DFT results

CrCoIr2 in Cmcm, 193Ir Mössbauer resonance; DFT-r2SCAN; isomeric shift of iridium referred to Ir metal 0.79 mm/s
NiPdGaAl in F-43m; DFT-r2SCAN; σ_abs/V for a small spherical nanoparticle in water at λ = 400–700 nm 21 μm²/μm³; σ_abs/V for a small spherical nanoparticle in water at λ = 700–1350 nm 7.4 μm²/μm³